When CaSi4 (Fmmm, #69) is calculated with PBE, the mean atomic volume is 18.7 A^3/atom.
We ran r²SCAN on the (100) surface of TiNbO4 (Imm2) (7.8 Å film) (remark: doubtful: it includes the strain energy of another functional's geometry) and found that its γ_surf is 0.61 J/m².
We ran PBEsol on the (11-20) surface plane of NiSi2 (nickel disilicide) (P-3m1, #164) (t_film = 5.7 Å) and found that its γ_surf is 1.24 J/m².
When the (11-20) surface of Mg3P2 (P-3m1) (6.2 Å film) is calculated with HSEsol, the ionization energy is 5.03 eV.